First-principles data

rev-vdW-DF2//r²SCAN+rVV10 predicts that the reaction B(C2H5)2* → BC2H5* + H* + C2H4(g) (β-hydride elimination; the group's β H atom goes to a surface Ge atom that is three or more bonds from its site) at the two atoms of one dimer (Ge-B(C2H5)2 and Ge-H) on otherwise clean Ge(001)-2×1 (2.56 nm² cell) (remark: not checked against measurements; a spin crossing wasn't calculated; the saddle covers only part of the step) has an overall barrier height, largest energy difference between any state and a later, higher one, counting desorption of 2.30 eV.
rev-vdW-DF2//r²SCAN+rVV10 gives the etch step HF(g) → F (on 1 Ga) + H (on 1 Sb) (HF splitting its H-F bond, starting over Ga and Sb) on (110) face of GaSb with no preadsorbed species (in-plane cell area of 1.58 nm²) (remark: not checked against measurements) an energy change on adsorption of the intact reactant (negative if bound) of -0.39 eV and a ΔE (separated reactants → product) of -0.39 eV.
r²SCAN-D4//ωB97X-D3(BJ) predicts that an intermediate species in the vapor-phase ligand exchange of In(C2H5)2F with Zn(C2H5)2 producing In(C2H5)3 and Zn(C2H5)F (singlet, with both the reactant and the product bonds) (remark: not checked against measurements) has an enthalpy relative to the separated reactants at 298 K of -80.7 kJ mol⁻¹.
r²SCAN+rVV10 gives the etch step (*N)2(*NH)SiF + H2O(g) → (*N)(*NH)SiF(OH) + *NH (H2O breaking the Si-N back bond (to *N)) on amorphous Si3N4 with 4.3 × 10¹⁴ F/cm² and 4.3 × 10¹⁴ NH/cm² (fourfold-coordinated Si, initially 1.59 Å from F and 1.69/1.80/1.84 Å from its N neighbors, 1.84 Å bond dissociates, 1.16 nm² simulation cell) (remark: its edge-sharing tetrahedra may be unusually reactive; one patch of a glass that a learned potential made; one site of one small amorphous model; the surface is metastable, as it has a lower form) a change in surface-normal dipole per cell with products adsorbed vs. the pre-reaction surface (outward positive) of 0.00 e Å.